Simulation summary

* CaCo4As2, slab model of the (100) surface, about 14 Å thick (on the ordered crystal's own axes): r2SCAN total magnetic moment per atom 0.76 μ_B/atom
* ZrIr2Si (001) (No. 63), 3.4 Å film: v2-sregTM work function φ 4.30 eV
* C16N8H48Br3Cl (No. 1): LDA electron effective mass m* 1.08 mₑ
* Ag6Cu5Al (No. 38), neutral copper vacancy (VCu) (next to 7 Ag and 5 Cu), 36-atom cell, from the pure elements: PBEsol formation enthalpy 0.83 eV
* Zr10Si7 (No. 162): BEEF-vdW DOS near EF (about ±0.4 eV) 0.614 states/eV per atom
* marcasite-type ruthenium dinitride: LDA DOS near EF (about ±0.4 eV) 0.546 states/eV per atom
* FePtPd2Ni12 (No. 25), neutral nickel vacancy (VNi) (site 5 of 8), 32-atom cell: r2SCAN+rVV10 (remark: doubtful) total spin magnetic moment of the cell 25.99 μB
* ordered Sn0.75Ge0.25S0.75Se1.25 (No. 6), substitutional tellurium impurity at the selenium site (TeSe) (site 1 of 5), 1 in 10: r2SCAN+D3(BJ) lattice parameter a 6.445 Å, lattice parameter b 3.734 Å, cell length c 12.38 Å, ⟨dNN⟩ (dopant site, 3-fold coordination) 2.854 Å, volume change per atom 2.104 %
* Ni4CuSe8 (No. 216): SevenNet-0 (machine-learned potential) polycrystalline shear modulus in the Voigt-Reuss-Hill approximation 12.12 GPa, aggregate Young's modulus Y (VRH) 33.90 GPa, elastic constant C11 68.66 GPa, elastic constant C12 49.05 GPa, elastic constant C44 13.97 GPa, Poisson's ratio (Voigt–Reuss–Hill average) 0.398
* In2Ga3PAs4 (Cm), Sn substituting for In (next to 3 As and 1 P), 1 in 6: r2SCAN computed max. energy gap near EF 0.461 eV, computed HOMO-LUMO gap 0.000 eV
* Ag2In (P-6m2): r2SCAN lattice parameter a 3.087 Å, cell length c 28.20 Å
* barium thioaluminate (No. 97): HSE06 computed direct band gap 4.932 eV [observed: BaAl2S4 (cubic, Pa-3): band gap 4.1 eV]
* NiCuF6 (11-20) (No. 148), 12.2 Å film: r2SCAN (remark: doubtful: the run may have ended in a false, metastable or unconverged electronic or spin state) EA 9.17 eV
* Sr2PtH6 (110) (No. 64), 5.1 Å film: r2SCAN E_vac − E_VBM 4.46 eV
* CaMnRuGe2 (100) (No. 119), 6.0 Å film: PBEsol+DMFT largest long-lived d-shell local moment in the paramagnetic state 3.404 μB, maximum short-time (τ = 0) d-shell moment 3.561 μB
* titanium disulfide (No. 164), substitutional copper impurity at the titanium site (CuTi), 1 in 9: rVV10 DOS near EF (about ±0.4 eV) 0.333 states/eV per atom, spin polarization near the Fermi level 0.59 %, total spin magnetic moment of the cell 1.488 μB, max. atomic spin moment ms 0.349 μB
* Ba2IrCu (No. 160), neutral copper vacancy (VCu), 28-atom cell, from the pure elements: PBEsol formation enthalpy 0.91 eV
* dititanium carbide (No. 164), neutral titanium self-interstitial (Ti_i), 27-atom cell: LDA DOS near EF (about ±0.4 eV) 0.922 states/eV per atom
* Han purple (No. 139), neutral interstitial hydrogen atom (H_i), 40-atom cell: r2SCAN+D4 total spin magnetic moment of the cell 5 μB, max. atomic spin moment ms 0.882 μB
* MgSc2Au4In (R-3m), (11-20) surface, 4.7 Å film: PBEsol work function φ 4.20 eV
* Nb7Ir6 (10-11) (No. 166), 13.4 Å film: HSE06 computed bandgap energy 0.00 eV
* Ga4Al2P3As3 (No. 115): r2SCAN formation energy per atom -0.55 eV atom⁻¹
* V4W3 (001) (No. 139), 10.6 Å film: r2SCAN DOS near EF (about ±0.2 eV) 1.210 states/eV per atom
* LaIrSbO (No. 129), neutral antisite antimony on the iridium sublattice (SbIr), 32-atom cell, from the pure elements: r2SCAN+SOC formation enthalpy 2.22 eV
* V2CrMn (No. 225), neutral vanadium vacancy (Vac_V), 32-atom cell, from the pure elements: r2SCAN formation enthalpy 4.73 eV
* Ba5As2 (P-1), neutral Ba vacancy (3-fold site), 28-atom cell, As-rich: HSE06 (remark: doubtful: it includes the strain energy of another functional's geometry) formation enthalpy -0.32 eV
* Ba3Fe2InO9 (No. 164), neutral iron vacancy (VFe), 30-atom cell: r2SCAN+rVV10 (remark: doubtful) spin polarization near the Fermi level -34.21 %, total spin magnetic moment of the cell 8.406 μB
* La4PtPd3 (No. 25): vdW-DF-C09 DOS near EF (about ±0.4 eV) 0.776 states/eV per atom
* YRhPdZn (110) (No. 216), 6.8 Å film: optB86b-vdW (remark: doubtful) DOS near EF (about ±0.2 eV) 0.513 states/eV per atom
* Y8PtSe3S4 (No. 166), neutral antisite selenium on the sulfur sublattice (SeS) (site 1 of 2), 64-atom cell: rMS-RPBEl DOS near EF (about ±0.4 eV) 0.461 states/eV per atom
* TiPd4Al3 (No. 166): r2SCAN cell volume per atom 14.6 Å^3/atom
* W4Mo3 (No. 12), neutral tungsten vacancy (VW) (site 1 of 2), 28-atom cell: WC DOS near EF (about ±0.4 eV) 0.585 states/eV per atom